Formula & Symmetry & Functional & Remark & Result \\
\hline
Ga3AlLa4O12 & #2 & r2SCAN meta-GGA & doubtful: this method may have relaxed the cell to another structure than the given one & G_VRH 89.19 GPa; Young's modulus (Voigt–Reuss–Hill average) 231.3 GPa; LaGaO3–LaAlO3 mixing energy (Pnma endmembers as reference) 4.166 meV per atom \\
Zr2Nb3TaGe4 & Pm & SevenNet-l3i5 (machine-learned potential) & - & G_VRH 60.47 GPa; Young's modulus (Voigt–Reuss–Hill average) 160.1 GPa; frequency of the highest optical mode at Γ in the computed cell 264.6 1/cm; Zr5TaGe4–Nb5TaGe4 mixing energy (P4/m endmembers as reference) 14.41 meV per atom; polycrystalline Poisson's ratio ν (Hill average) 0.324; longitudinal wave velocity of the polycrystalline aggregate 5.175 km/s \\
YSeS & P1 & HSE06 hybrid DFT & - & G_VRH 28.49 GPa; Young's modulus (Voigt–Reuss–Hill average) 74.96 GPa; YS2–YSe2 mixing energy (C2/m endmembers as reference) 23.79 meV per atom; polycrystalline Poisson's ratio ν (Hill average) 0.316; longitudinal wave velocity of the polycrystalline aggregate 4.855 km/s; isotropic aggregate VS 2.519 km/s \\
GaNi3Mn & #15 & PET-OMat-S (machine-learned potential) & - & G_VRH 68.06 GPa; Young's modulus (Voigt–Reuss–Hill average) 176.2 GPa; polycrystalline Poisson's ratio ν (Hill average) 0.294; longitudinal wave velocity of the polycrystalline aggregate 5.231 km/s; isotropic aggregate VS 2.824 km/s; Debye temperature ΘD from the average sound velocity 413.4 K \\
CdAl5Fe & #40 & MACE-MPA-0 (machine-learned potential) & - & G_VRH 33.90 GPa; Young's modulus (Voigt–Reuss–Hill average) 89.92 GPa; frequency of the highest optical mode at Γ in the computed cell 395.6 1/cm; FeAl6–FeCd6 mixing energy (Cmcm endmembers as reference) 62.83 meV per atom; polycrystalline Poisson's ratio ν (Hill average) 0.326; longitudinal wave velocity of the polycrystalline aggregate 5.373 km/s \\
CoFeMn3Ge3 & #182 & MACE-MPA-0 (machine-learned potential) & - & G_VRH 62.36 GPa; Young's modulus (Voigt–Reuss–Hill average) 156.6 GPa; frequency of the highest optical mode at Γ in the computed cell 310.1 1/cm; Mn3Fe2Ge3–Mn3Co2Ge3 mixing energy (P63/mcm endmembers as reference) 5.828 meV per atom; polycrystalline Poisson's ratio ν (Hill average) 0.255; longitudinal wave velocity of the polycrystalline aggregate 4.897 km/s \\
AlZnPd2Sr & #119 & PET-OMat-S (machine-learned potential) & - & G_VRH 17.63 GPa; Young's modulus (Voigt–Reuss–Hill average) 48.71 GPa; elastic stiffness constant C11 87.76 GPa; elastic stiffness constant C12 48.53 GPa; elastic stiffness constant C13 64.43 GPa; elastic stiffness constant C33 90.09 GPa \\
Ga2AlFe6B6 & #12 & MACE-MPA-0 (machine-learned potential) & - & G_VRH 119.9 GPa; Young's modulus (Voigt–Reuss–Hill average) 297.9 GPa; frequency of the highest optical mode at Γ in the computed cell 873.0 1/cm; Fe2AlB2–Fe2GaB2 mixing energy (Cmmm endmembers as reference) 4.916 meV per atom; polycrystalline Poisson's ratio ν (Hill average) 0.242; longitudinal wave velocity of the polycrystalline aggregate 7.059 km/s \\